Calculated properties

With DFT (PBE), we obtain for Cd2ZnSeTe2 (P3m1) a hole effective mass (harmonic mean over directions) of 0.150 mₑ, an arithmetic mean of the Voigt and Reuss shear moduli of 16.46 GPa, a Young's modulus (Voigt–Reuss–Hill average) of 43.56 GPa, a C11 of 66.22 GPa and a C12 of 28.96 GPa.
With DFT (PBE), we obtain for MgCdZn2Te4 (Pm) ((001)-plane biaxial strain: -2.25%) a hole effective mass (harmonic mean over directions) of 0.234 mₑ, a strain energy per atom of 7.385 meV/atom and a mean biaxial stress (tension positive) of -1.582 GPa.
Calculations on GaB3N2P2 (Pmm2) (P = 8 GPa) with GLLB-SC yield a hole effective mass (harmonic mean over directions) of 0.333 mₑ.
Calculations on ZnSnAl4O8 (C2/m) with DFT (PBE) (remark: doubtful) yield a hole effective mass (harmonic mean over directions) of 1.385 mₑ.
Calculations on RbPbI2Br (Pmmm) (at 8 GPa) with DFT (PBEsol) yield a hole effective mass (harmonic mean over directions) of 0.187 mₑ.
With GLLB-SC, we obtain for half-Heusler TaFeSb (F-43m) (uniaxial strain ε = +1.5% along [110]) (remark: doubtful) a hole effective mass (harmonic mean over directions) of 0.977 mₑ.
With r²SCAN+rVV10, we obtain for demicheleite-(Br) (BiSBr) (Pnma) (uniaxial strain ε = +2.4% along [010]) a hole effective mass (harmonic mean over directions) of 1.076 mₑ, a strain energy per atom of 2.480 meV/atom and an applied uniaxial stress (σ > 0 for tension) of 1.181 GPa.
Calculations on CdZnSn2O6 (R3) with WC yield a hole effective mass (harmonic mean over directions) of 2.548 mₑ.
With rev-vdW-DF2, we obtain for SnZnSSe (P-6m2) a hole effective mass (harmonic mean over directions) of 0.873 mₑ.
With PBE+D3(BJ), we obtain for CaZnCl4 (P2/m) (remark: doubtful) a hole effective mass (harmonic mean over directions) of 1.953 mₑ.
With DFT (PBE), we obtain for Si2GeO6 (C222) ((001)-plane biaxial strain: -1.6%) (remark: doubtful) a hole effective mass (harmonic mean over directions) of 2.563 mₑ.
With DFT (r2SCAN), we obtain for zircon-type LaVO4 ((100)-plane biaxial strain: +3%) (remark: doubtful) a hole effective mass (harmonic mean over directions) of 1.541 mₑ.
Calculations on Ga2AlB3N6 (P3m1) with DFT (PBE) yield a hole effective mass (harmonic mean over directions) of 0.684 mₑ.
Calculations on Al5GaWO12 (P1) (on the lattice of Al5InWO12) with DFT (PBE) (remark: doubtful) yield a hole effective mass (harmonic mean over directions) of 3.810 mₑ.
With DFT (PBE), we obtain for InGaAl2Se6 (Cm) ((001)-plane biaxial strain: +1.2%) (remark: doubtful) a hole effective mass (harmonic mean over directions) of 0.742 mₑ.
With SCAN, we obtain for InGa3N4 (Pm) (-1% uniaxial strain along [010]) a hole effective mass (harmonic mean over directions) of 0.374 mₑ, a strain energy per atom of 1.194 meV/atom and an applied uniaxial stress (σ > 0 for tension) of -2.601 GPa.
Calculations on MgAl2SiO6 (P-3m1) ((0001)-plane biaxial strain: -3%) with PBE+D3(BJ) yield a hole effective mass (harmonic mean over directions) of 1.205 mₑ, a strain energy per atom of 26.22 meV/atom and a mean biaxial stress (tension positive) of -14.43 GPa.
Calculations on rocksalt MgO ([111] axis strained by +3%, remaining dimensions unchanged) with DFT (PBE) yield a hole effective mass (harmonic mean over directions) of 0.841 mₑ, a strain energy per atom of 8.700 meV/atom and an applied uniaxial stress (σ > 0 for tension) of 9.813 GPa.
Calculations on Al4MgZnO8 (F-43m) (-1% biaxial strain in the (111) plane) with DFT (PBE) (remark: doubtful) yield a hole effective mass (harmonic mean over directions) of 1.072 mₑ.
Calculations on wurtzite CdTe (P63mc) with DFT-LDA yield a hole effective mass (harmonic mean over directions) of 0.157 mₑ, an arithmetic mean of the Voigt and Reuss shear moduli of 15.37 GPa, a Young's modulus (Voigt–Reuss–Hill average) of 41.55 GPa, a C11 of 68.24 GPa and a C12 of 38.62 GPa. In experiments on CdTe (F-43m), the shear modulus is 14 GPa (polycrystal, 298 K) and the Young's modulus is 38 GPa (polycrystal, 298 K). In experiments on CdTe (zincblende, F-43m), the hole mass is 0.63 m_e (300 K).
Calculations on HfTiSi2O8 (Pmmm) with DFT (r2SCAN) yield a hole effective mass (harmonic mean over directions) of 2.032 mₑ.
With DFT (PBE), we obtain for a sheet of LiBiBr4 (+1% in-plane biaxial strain) a hole effective mass (harmonic mean over directions) of 1.196 mₑ, a strain energy per atom of 0.607 meV/atom and a mean in-plane 2D stress (positive = tensile) of 0.208 N/m.
With DFT (PBE), we obtain for MgZn2O3 (Cm) (+2% biaxial strain in the (010) plane, other dimensions held) a hole effective mass (harmonic mean over directions) of 0.673 mₑ, a strain energy per atom of 7.661 meV/atom and a mean biaxial stress (tension positive) of 5.096 GPa.
Calculations on W2TeO9 (Imma) (Imma order with 67% unlike pairs) with DFT-LDA (remark: doubtful) yield a hole effective mass (harmonic mean over directions) of 1.746 mₑ.
Calculations on half-Heusler HfCoBi with DFT (PBEsol) yield a hole effective mass (harmonic mean over directions) of 0.392 mₑ, an arithmetic mean of the Voigt and Reuss shear moduli of 71.92 GPa, a Young's modulus (Voigt–Reuss–Hill average) of 184.0 GPa, a C11 of 265.5 GPa and a C12 of 75.35 GPa.
With rev-vdW-DF2, we obtain for ScGe2SbTe5 (P3m1) a hole effective mass (harmonic mean over directions) of 0.135 mₑ.
With DFT (r2SCAN), we obtain for cubic KCdF3 (Pm-3m) (P = 3 GPa) (remark: doubtful) a hole effective mass (harmonic mean over directions) of 0.966 mₑ.
Calculations on YSc3InN5 (Cm) (+2.4% uniaxial strain along [010]) with DFT (r2SCAN) yield a hole effective mass (harmonic mean over directions) of 0.608 mₑ.
Calculations on Mg6ZnS7 (R-3m) ((0001)-plane biaxial strain: -2.25%) with DFT (PBEsol) (remark: doubtful) yield a hole effective mass (harmonic mean over directions) of 0.948 mₑ.
Calculations on AlPb2TaO6 (Pmm2) with DFT (r2SCAN) yield a hole effective mass (harmonic mean over directions) of 0.517 mₑ.
Calculations on ScAl3N4 (Cm) ((100)-plane biaxial strain: +1%) with vdW-DF2 yield a hole effective mass (harmonic mean over directions) of 2.551 mₑ.
Calculations on SnGeSSe (Pmc21) ((001)-plane biaxial strain: -1%) with optB88-vdW yield a hole effective mass (harmonic mean over directions) of 0.375 mₑ, a strain energy per atom of 1.247 meV/atom and a mean biaxial stress (tension positive) of -0.785 GPa.